IrTeS2 (space group C2/m, no. 12) was studied in DFT-PBEsol, where its lattice constant a equals 6.189 Å, its unit-cell parameter b equals 3.572 Å, its length of lattice vector c equals 7.883 Å, its crystallographic density Dx equals 7.577 g/cc, its mean distance to the closest neighbouring atom equals 2.434 Å and its average bond length from Ir to its 6 closest atoms equals 2.356 Å.
Within r2SCAN+D3(BJ), Hf2TaSe4Te2 (space group P3m1, no. 156) ([1-100] axis strained uniaxially by -0.5%) is found to have a lattice constant a of 3.719 Å, a length of lattice vector c of 19.30 Å, a crystallographic density Dx of 7.942 g/cc, a mean distance to the closest neighbouring atom of 2.683 Å, a shortest Hf nearest-neighbour distance of 2.634 Å and a longest Hf bond length in the first coordination shell of 2.862 Å.
Within DFT-HSE06, AgCd2AlTe4 (space group I-42m, no. 121) ((001) in-plane biaxial strain of -1.5%) is found to have a lattice constant a of 6.380 Å, a length of lattice vector c of 12.85 Å, a crystallographic density Dx of 5.526 g/cc, a mean distance to the closest neighbouring atom of 2.699 Å, a shortest Cd nearest-neighbour distance of 2.827 Å and a longest Cd bond length in the first coordination shell of 2.827 Å.
Within DFT-r2SCAN, Y2GeS (space group R-3m, no. 166) is found to have a lattice constant a of 4.056 Å, a length of lattice vector c of 19.90 Å, a crystallographic density Dx of 4.963 g/cc, a mean distance to the closest neighbouring atom of 2.862 Å and an average bond length from S to its 6 closest atoms of 2.885 Å.
Within r2SCAN+D3(BJ), Zr2SSe2Te (space group Pm) (+1.6% uniaxial strain along [001]) is found to have a lattice constant a of 6.373 Å, a unit-cell parameter b of 3.795 Å, a length of lattice vector c of 6.687 Å, a crystallographic density Dx of 5.135 g/cc, a mean distance to the closest neighbouring atom of 2.665 Å and a shortest Se nearest-neighbour distance of 2.672 Å.
Within DFT-r2SCAN, ZnAl2Se3Te (space group P1, no. 1) is found to have a lattice constant a of 5.693 Å, a unit-cell parameter b of 5.719 Å, a length of lattice vector c of 6.790 Å, a crystallographic density Dx of 4.426 g/cc, a mean distance to the closest neighbouring atom of 2.447 Å and an average bond length from Al to its 4 closest atoms of 2.461 Å.
Experimentally, unstrained ZnGeAs2 (chalcopyrite, I-42d) has a = 5.672, c = 11.153 Å (298 K) and a density of 5.32 g/cm³. Within DFT-r2SCAN, chalcopyrite ZnGeAs2 ((110) in-plane biaxial strain of +3.6%) is found to have a lattice constant a of 5.731 Å, a length of lattice vector c of 11.60 Å, a crystallographic density Dx of 5.024 g/cc, a mean distance to the closest neighbouring atom of 2.468 Å, a shortest Ge nearest-neighbour distance of 2.467 Å and a longest Ge bond length in the first coordination shell of 2.507 Å.
Measurements on unstrained Cu2GeS3 (tetragonal) find a density of 4.46 g/cm³ (experimental, not X-ray). Within DFT-r2SCAN, Cu2GeS3 (space group Imm2, no. 44) ([010] axis strained uniaxially by -0.75%) is found to have a lattice constant a of 3.749 Å, a unit-cell parameter b of 11.02 Å, a length of lattice vector c of 5.298 Å, a crystallographic density Dx of 4.489 g/cc, a mean distance to the closest neighbouring atom of 2.244 Å and a shortest Cu nearest-neighbour distance of 2.271 Å.
Experiment gives LiO (P63/mmc) at ambient pressure a density of 2.297 g/cm³. Within DFT-HSE06, LiO (space group P42/mnm, no. 136) (under 5 GPa) is found to have a lattice constant a of 4.543 Å, a length of lattice vector c of 3.447 Å, a crystallographic density Dx of 2.142 g/cc, a mean distance to the closest neighbouring atom of 1.679 Å, a shortest O nearest-neighbour distance of 1.486 Å and a longest O bond length in the first coordination shell of 1.486 Å.
Within DFT-r2SCAN, BaCaPCl (space group R3m) is found to have a lattice constant a of 4.417 Å, a length of lattice vector c of 21.59 Å, a crystallographic density Dx of 3.329 g/cc and a mean distance to the closest neighbouring atom of 3.017 Å.
In3GaAsPSb2 (space group Cm, no. 8) ((001) in-plane biaxial strain of -0.5%) was studied in DFT-r2SCAN, where its lattice constant a equals 14.37 Å, its unit-cell parameter b equals 4.342 Å, its length of lattice vector c equals 7.610 Å, its crystallographic density Dx equals 5.417 g/cc, its mean distance to the closest neighbouring atom equals 2.560 Å and its shortest In nearest-neighbour distance equals 2.615 Å.
Within DFT-r2SCAN, BaSr2InO (space group P4/mmm, no. 123) is found to have a lattice constant a of 5.202 Å, a length of lattice vector c of 5.518 Å, a crystallographic density Dx of 4.931 g/cc and a mean distance to the closest neighbouring atom of 2.848 Å.